Calculated properties

Compound, Symmetry, Case, Theory, Remark, Calculated band gap [eV], measured
Zr2Ti2N3, C2/m, "(001) facet, d_slab = 15.3 Å", DFT-r2SCAN, -, 0.00, -
La2Pd3Zn6, P-62m, -, DFT-HSE06, -, 0.00, -
ZrIrGa2, Cmcm, "(010) facet, d_slab = 9.7 Å", DFT-HSE06, -, 0.00, -
Cd2HgTe3, -, "(100) film, ~14 Å thick ({11-20} of the parent hexagonal lattice), outermost Te replaced by Se", HISS, -, 1.94, -
SnHgS2, P-1, "(100) surface, 11.2 Å film", HISS, -, 0.00, -
Ag3AsS4 (silver thioarsenate), Pmn21, -, DFT (LDA), -, 0.37, -
Pd2AgSb, Fm-3m, "(110) facet, d_slab = 11.4 Å", AM05, -, 0.00, -
Bi2O2Se (bismuth oxyselenide), C2/c, -, DFT-r2SCAN, -, 1.43, -
CaPtGa2, Cmcm, "(001) facet, d_slab = 13.8 Å", DFT-HSE06, -, 0.00, -
Au2Ga2Sn, P63/mmc, "(0001) facet, d_slab = 12.8 Å", DFT-r2SCAN, -, 0.00, -
MgSnN2 (magnesium tin nitride), -, "(100) film, ~9 Å thick ({10-10} of the parent hexagonal lattice), outermost Sn replaced by Si", DFT-HSE06, -, 2.00, -
Sc3Ga, Pm-3m, -, DFT-HSE06, -, 0.00, -
TaCu2, P6/mmm, "(11-20) surface, 10.5 Å film", DFT-HSE06, -, 0.00, -
NpS (neptunium monosulfide), Fm-3m, "(001) facet, d_slab = 10.8 Å", DFT-r2SCAN, -, 0.00, -
Li3Al2GaO6, C2/m, -, DD-RSH-CAM, -, 9.07, -
SrCd2, -, "(110) film, thickness ≈ 11 Å, Ag substituted for the outermost Cd", DFT-r2SCAN, -, 0.00, -
InGa4NAs4, R3m, "(11-20) facet, d_slab = 3.9 Å", HISS, -, 2.79, -
La4Al2O, I4/mmm, -, DFT-HSE06, -, 0.00, -
NiWO4 (nickel tungstate), P21/c, "(010) facet, d_slab = 7.0 Å", DFT-PBEsol, -, 0.16, "bulk NiWO4 (wolframite, P2/c): band gap = 2.97 eV"
Ni5In3Sn2, Cmcm, -, DFT-PBEsol, -, 0.00, -
Co2ZnB, P21/m, -, DFT-PBEsol, -, 0.00, -
Fe2Co2Pd, -, "(101) film, ~11 Å thick, indexed on the ordered crystal's axes, outermost Co replaced by Pt", DFT (LDA), -, 0.00, -
PbCdBr2I2, P-1, -, rev-vdW-DF2, -, 2.29, -
MnPt2Al, -, "(110) film, about 12 Å thick", DFT-HSE06, not the ground state, 0.00, -
K2MnI3Cl3, Fmm2, -, DFT-HSE06, -, 0.00, -
HfTaSe, P4/nmm, "sheet, 1 ML", rev-vdW-DF2, -, 0.00, -
Cs2CaCl2I2, I4/mmm, "(100) facet, d_slab = 10.8 Å", DFT-r2SCAN, -, 4.56, -
HfSnGe2O8, Cmmm, "(010) facet, d_slab = 9.9 Å", HISS+SOC, -, 4.19, -
Cs2RuCl6 (cesium hexachlororuthenate(IV)), Fm-3m, -, DFT-PBEsol, -, 0.00, -
CaC6, R-3m, "(10-10) surface, 5.0 Å film", DFT-r2SCAN, -, 0.00, "bulk CaC6 (R-3m): band gap = 0 eV (a metal, no gap)"
BaScTe3, C2/m, -, DFT-r2SCAN, doubtful: it relaxed to a cell whose proportions differ from the given one's by over 8%, 1.36, -
FeCo2Pt, I-4m2, "(100) surface, 3.6 Å film", HISS, -, 0.00, -